Simulation summary

Formula; Symmetry; System; Functional; Remark; Result
gaseous Se(NH2)(OtBu); -; name: amido(tert-butoxo)selenium; binary-encounter-Bethe (BEB) theory on G0W0 levels//ωB97X-D3(BJ); not checked against measurements; electron kinetic energy at the ionisation cross-section peak (E_peak) 73 eV
Si4O5N2 (amorphous); -; reaction Si-O + HCl → Si-Cl + H-O of one molecule with one Si-O bond, for one 1.63 Å Si–O bond selected for low transition-state energy, attacked Si coordinated by 3 O and 1 N, leaving O by 2 Si, Si–O–Si angle 131°; PBE0-D3(BJ) on r2SCAN+rVV10 geometries; "a learned potential made the glass; the attacked bond doesn't fully break"; "calculated transition-state band gap at Γ 5.87 eV; calculated Γ-point band gap of the product supercell 5.86 eV"
the reaction MoBr4* → MoBr3* + Br* on Mo(110) precovered with 10.7 CO per nm²; -; 1.12 nm² cell; r2SCAN+rVV10//rev-vdW-DF2; "the same calculation in rev-vdW-DF2 missed its lab check on clean surfaces' barriers; it may split as it lands; a ligand has nearly left the adsorbed molecule"; activation barrier relative to the adsorbed reactant 0.41 eV
amorphous In-Zn oxide (In:Zn = 2:1); -; "In atom (bonded to 6 O; 2.58 Å from the defect) at interstitial H (charge -1; as a hydroxyl; nearest metals In at 2.4 Å, In at 2.6 Å, Zn at 2.7 Å, Zn at 2.7 Å and In at 2.8 Å)"; HSE06 on r2SCAN geometries; "such values missed their lab check, which had only other elements; a learned potential made the glass; it may ionize in a larger cell; metals trap two of the electrons, and in HSE06 such forms are almost never as stable as charge +1"; ¹¹⁵In quadrupolar coupling constant C_Q 158 MHz
ordered Hf0.5Zr0.5O2; Pc; N_O–La_Hf complex, ferroelectric orthorhombic phase with alternating (001) planes of Hf and Zr, q = +2, at the O site neighboring 2 Hf at 2.12–2.24 Å and 2 Zr at 2.15–2.26 Å; r2SCAN; such values missed their lab check; "initial-state ΔBE(O 1s) vs. defect-free crystal (single atom at r = 4.3 Å from defect center) 0.47 eV; initial-state ΔBE(O 1s) vs. defect-free crystal (single atom at r = 4.7 Å from defect center) 0.51 eV; initial-state ΔBE(O 1s) vs. defect-free crystal (single atom at r = 5.0 Å from defect center) 0.61 eV; initial-state ΔBE(O 1s) vs. defect-free crystal (single atom at r = 5.1 Å from defect center) 0.59 eV"
the aqueous cleavage of the Si-O bond of Si(OH)2F-OSiH3 (a cluster model of SiO2) by HF2⁻; -; 6 further explicit waters, etchant at 1 mol/L, associative path; r2SCAN-D4/SMD//B3LYP-D4; this method missed its lab check; "Gibbs energy of activation at 25 °C taken as the largest increase from the reactants or any preceding minimum 29.7 kJ mol⁻¹; base-10 logarithm of the per-bond Eyring rate in s⁻¹ at 25 °C and an etchant concentration of 1 mol L⁻¹ 7.6"
α-cristobalite SiO2(101) with a single-silanol density of 4.9 nm⁻²; -; "loss peak (mostly the O-H stretch of hydrogen-bonded OH bonded to Si; the higher in wavenumber of 2 such) in the infrared difference spectrum (after less before, reacting groups only, field normal to the surface, 20 cm-1 line width) of the step Ta-O-H* + HfCl4 → Ta-O-HfCl3* + HCl (earlier: TaCl5 binds at O-H and loses Cl as HCl, then H2O replaces the grafted group's Cl with OH, releasing HCl (four times)), lateral cell size 1.6 nm²"; r2SCAN+rVV10; "such values missed their lab check in r2SCAN+rVV10; the product may have lower forms"; harmonic frequency 3619 cm⁻¹
CCF3 adsorbed on Ir(111) precovered with 5.8 O per nm²; -; 1.03 nm² cell; RPBE//rev-vdW-DF2; the same calculation in rev-vdW-DF2 missed its lab check on clean surfaces; "formation energy referenced to gas-phase CH4, HF and H2 4.44 eV; E_ads − E_ads(clean surface), positive if weaker 0.55 eV"